Computed values

- Ir2 Mn1 (space group Immm): r2SCAN bulk modulus 257 GPa
- Bi1 Na1 O2 (space group C2/c): r2SCAN+rVV10 bulk modulus 54 GPa
- Ta7 W1 (space group R-3m): r2SCAN+rVV10 bulk modulus 217 GPa
- HgGeSe (space group P21/m): r2SCAN+rVV10 bulk modulus 29 GPa